First-principles data

ZrSiC2 in No. 160, +3% isotropic strain within the (0001) plane / DFT (PBE) / out-of-plane strain ε⊥ for the (0001) orientation -1.593 %
Sn2HgSeTe2 in No. 164, -0.5% isotropic strain within the (0001) plane / DFT (PBE) / out-of-plane strain ε⊥ for the (0001) orientation 0.665 %
Au2CuGe3 in No. 164, +1.5% isotropic strain within the (0001) plane / DFT (PBE) / out-of-plane strain ε⊥ for the (0001) orientation -1.108 %
SnSi5 in No. 156, +0.5% isotropic strain within the (0001) plane / DFT (PBE) / out-of-plane strain ε⊥ for the (0001) orientation -0.203 %
Bi2RuFeO6 in No. 146, +1% isotropic strain within the (0001) plane / DFT (PBEsol) / out-of-plane strain ε⊥ for the (0001) orientation -1.728 %
Hf2ZrS6 in R-3, +1% biaxial strain in the (0001) plane / PBE+D3(BJ) / out-of-plane strain ε⊥ for the (0001) orientation -0.400 %
Ti3Co3Si2Ge in No. 174, -1% isotropic strain within the (0001) plane / DFT (PBE) / out-of-plane strain ε⊥ for the (0001) orientation 0.966 %
ReMoS2Te2 in No. 156, -2% isotropic strain within the (0001) plane / PBE+D3(BJ) / out-of-plane strain ε⊥ for the (0001) orientation 1.352 %
strontium nitride chloride in No. 166, +2% isotropic strain within the (0001) plane / DFT (PBEsol) / out-of-plane strain ε⊥ for the (0001) orientation -1.278 %
NbWSe3Te in No. 156, +1.5% isotropic strain within the (0001) plane / PBE+D3(BJ) / out-of-plane strain ε⊥ for the (0001) orientation -0.609 %
Ag2Li2Ta3NbO12 in No. 146, -0.8% isotropic strain within the (0001) plane / DFT (PBEsol) / out-of-plane strain ε⊥ for the (0001) orientation 0.652 %
delafossite PtCoO2, -1.5% isotropic strain within the (0001) plane / DFT (PBE) / out-of-plane strain ε⊥ for the (0001) orientation 0.773 %
CdZnTe2 in No. 156, -1% isotropic strain within the (0001) plane / r2SCAN meta-GGA / out-of-plane strain ε⊥ for the (0001) orientation 0.629 %
Ag2CuIn in No. 156, +0.75% isotropic strain within the (0001) plane / DFT (PBEsol) / out-of-plane strain ε⊥ for the (0001) orientation -0.782 %
Zr3NbC4 in No. 166, -1% isotropic strain within the (0001) plane / DFT (PBEsol) / out-of-plane strain ε⊥ for the (0001) orientation 0.610 %
W2Mo2S7Se in No. 156, +1% isotropic strain within the (0001) plane / PBE+D3(BJ) / out-of-plane strain ε⊥ for the (0001) orientation -0.341 %
lonsdaleite (carbon), +1% isotropic strain within the (0001) plane / DFT (PBEsol) / out-of-plane strain ε⊥ for the (0001) orientation -0.025 %
In3GaTe2Se2 in No. 156, +1.5% isotropic strain within the (0001) plane / PBE+D3(BJ) / out-of-plane strain ε⊥ for the (0001) orientation -1.299 %
WSiC2 in No. 156, -1.2% isotropic strain within the (0001) plane / DFT (PBEsol) / out-of-plane strain ε⊥ for the (0001) orientation 0.636 %
Ni2CuSn in No. 156, -1.5% isotropic strain within the (0001) plane / DFT (PBE) / out-of-plane strain ε⊥ for the (0001) orientation 1.132 %
K2ClBr in No. 166, -2% isotropic strain within the (0001) plane / DFT (PBEsol) / out-of-plane strain ε⊥ for the (0001) orientation 2.174 %
SnGe4STe4 in No. 160, +2.4% isotropic strain within the (0001) plane / rev-vdW-DF2 / out-of-plane strain ε⊥ for the (0001) orientation -2.456 %
Mg2LaTaO6 in No. 148, -1% isotropic strain within the (0001) plane / DFT (PBEsol) / out-of-plane strain ε⊥ for the (0001) orientation 0.724 %
HgCd2Zn2S5 in No. 160, +3% isotropic strain within the (0001) plane / DFT (PBE) / out-of-plane strain ε⊥ for the (0001) orientation -2.129 %